Computed values

Task: estimate the r²SCAN result for CsAgOsO<sub>4</sub> in No. 82 (lattice fixed to that of CsNaOsO<sub>4</sub>) (remark: doubtful).
Answer: static dielectric constant 6.6

Task: estimate the GGA-PBEsol result for Ag2InAlTe4 in I-4 (remark: doubtful).
Answer: static dielectric constant 12.9

Q: What does r2SCAN+D3(BJ) give for ordered Sr<sub>0.25</sub>Ca<sub>0.75</sub>S in No. 123 (uniaxial strain ∥ [110]: +1.5%)?
A: The static dielectric constant is 11.3.

Task: estimate the GGA-PBEsol result for CaPbMo<sub>2</sub>O<sub>8</sub> in No. 82.
Answer: static dielectric constant 16.7